When CrW2Te2Se4 [Pc] (at 600 K) is calculated with r²SCAN+rVV10 (remark: metallic, and in good metals electrons carry most of the heat; the lattice part leaves out scattering by electrons, so may be too high), the lattice thermal conductivity κL in the a direction is 0.59 W/m·K, the κph ∥ b is 15 W/m·K and the c-axis phonon thermal conductivity kph is 15 W/m·K.
We ran r2SCAN on CaAg2ZrF8 [I-4] and found that its Raman shift of the strongest line is 534 1/cm, its percent of the area under the Raman spectrum due to the strongest band is 37, its Raman efficiency (strongest line) is 35 ×10⁻⁹ per cm per sr, its Raman scattering efficiency dS/dΩ summed over all modes is 95 ×10⁻⁹ per cm per sr and its average ion-clamped dielectric constant is 2.65.
When conduction-band electrons in Ag2ZrTe3 [C2/m] is calculated with r²SCAN + SOC (remark: The undoped crystal's own electrons and holes change the coefficient by 10 μV/K or more up to 10¹⁹ per cm³ at 600 K and up to 10²⁰ at 900 K, and the second set's often at heavier doping and lower temperature too. Those values, of which some even have their sign reversed, hang on the gap, and on giving electrons and holes the same relaxation time. r2SCAN usually makes a gap too narrow. HSE06 gives these bands a gap of 0.77 eV), the peak thermoelectric power factor per relaxation time at 300 K is 11 ×10¹⁰ W/(m K² s), the peak thermoelectric power factor per relaxation time at 600 K is 18 ×10¹⁰ W/(m K² s) and the peak thermoelectric power factor per relaxation time at 900 K is 21 ×10¹⁰ W/(m K² s).
When SrWON2 [Pca21] (at 300 K) is calculated with r2SCAN, the lattice thermal conductivity κL in the a direction is 6.2 W/m·K, the κph ∥ b is 6.1 W/m·K and the c-axis phonon thermal conductivity kph is 5.1 W/m·K.
When YTa7O19 [P-6c2] is calculated with r2SCAN, the a-axis CTE at 300 K is 8.4 ppm/K, the axial thermal expansivity (1/b)(db/dT) at 300 K is 8.4 ppm/K and the c-axis CTE at 300 K is 0.6 ppm/K.
When Mg2TiSiN4 [Pmn21] (at 600 K) is calculated with r2SCAN, the a-axis lattice thermal conductivity of a single 100 nm grain is 15 W/m·K, the grain-interior phonon thermal conductivity parallel to b at 100 nm grain size is 11 W/m·K and the κL ∥ c (within one 100 nm grain) is 15 W/m·K.
When Bi2MnSe4 [C2/m] is calculated with r²SCAN+rVV10, the mean Bi on-site force constant is 91 N/m, the mean Mn on-site force constant is 60 N/m and the mean Se on-site force constant is 82 N/m.
We ran HSE06 + SOC on electrons in Ga(NH3)F3 [Aem2] and found that its peak thermoelectric power factor per relaxation time at 300 K is 3.0 ×10¹⁰ W/(m K² s), its peak thermoelectric power factor per relaxation time at 600 K is 8.5 ×10¹⁰ W/(m K² s) and its peak thermoelectric power factor per relaxation time at 900 K is 15 ×10¹⁰ W/(m K² s).
We ran HSE06 + SOC on conduction-band electrons in ordered Na0.25Li0.75NH2 [I-4] and found that its thermoelectric power at 900 K and a carrier density of 1e+18 cm⁻³ is -563 uV/K, its thermoelectric power at 900 K and a carrier density of 1e+19 cm⁻³ is -366 uV/K and its thermoelectric power at 900 K and a carrier density of 1e+20 cm⁻³ is -180 uV/K.
We ran r²SCAN + SOC on FeAs2 [Pnnm] (remark: The undoped crystal's own electrons and holes change the coefficient by 10 μV/K or more up to 10¹⁹ per cm³ at 600 K and up to 10²⁰ at 900 K, and the second set's often at heavier doping and lower temperature too. Those values, of which some even have their sign reversed, hang on the gap, and on giving electrons and holes the same relaxation time. r2SCAN usually makes a gap too narrow. HSE06 gives these bands a gap of 1.29 eV) and found that its intrinsic electrical conductivity divided by the relaxation time at 300 K is 0.00041 ×10¹⁸ per Ω m s, its intrinsic electrical conductivity divided by the relaxation time at 600 K is 0.15 ×10¹⁸ per Ω m s and its intrinsic electrical conductivity divided by the relaxation time at 900 K is 1.3 ×10¹⁸ per Ω m s.
We ran PBEsol on YMn6Sn6 [P6/mmm] and found that its room-temperature resistivity is 20.0 μΩ-cm.
We ran r²SCAN + SOC on HfZnPN [R-3m] (remark: The undoped crystal's own electrons and holes change the coefficient by 10 μV/K or more up to 10¹⁹ per cm³ at 600 K and up to 10²⁰ at 900 K, and the second set's often at heavier doping and lower temperature too. Those values hang on the gap, and on giving electrons and holes the same relaxation time. r2SCAN usually makes a gap too narrow. HSE06 gives these bands a gap of 0.78 eV) and found that its Seebeck coefficient S of the undoped material at 300 K is 140 uV/K, its Seebeck coefficient S of the undoped material at 600 K is 93 uV/K and its Seebeck coefficient S of the undoped material at 900 K is 73 uV/K.
When Mg2CoF6 [R3] (at 300 K) is calculated with r²SCAN+U, the phonon frequency below which 50% of the heat is carried is 62 1/cm and the phonon frequency below which 90% of the heat is carried is 173 1/cm.
When Cd2OS [Cm] is calculated with r²SCAN + SOC (remark: The undoped crystal's own electrons and holes change the coefficient by 10 μV/K or more up to 10¹⁸ per cm³ at 600 K and up to 10¹⁹ at 900 K, and the second set's often at heavier doping and lower temperature too. Those values, of which some even have their sign reversed, hang on the gap, and on giving electrons and holes the same relaxation time. r2SCAN usually makes a gap too narrow. HSE06 gives these bands a gap of 1.19 eV), the Seebeck coefficient S of the undoped material at 300 K is -667 uV/K, the Seebeck coefficient S of the undoped material at 600 K is -338 uV/K and the Seebeck coefficient S of the undoped material at 900 K is -232 uV/K.
We ran r2SCAN on ZnAlAsSe [R3m] and found that its Raman shift of the strongest line is 189 1/cm, its percent of the area under the Raman spectrum due to the strongest band is 27, its Raman efficiency (strongest line) is 120 ×10⁻⁹ per cm per sr, its Raman scattering efficiency dS/dΩ summed over all modes is 450 ×10⁻⁹ per cm per sr and its average ion-clamped dielectric constant is 7.30.
When Sr2FeGe2O7 [P21212] is calculated with r²SCAN+U, the maximum phonon wavenumber is 859 1/cm and the zone-center wavenumber νLO of the highest longitudinal mode is 859 1/cm.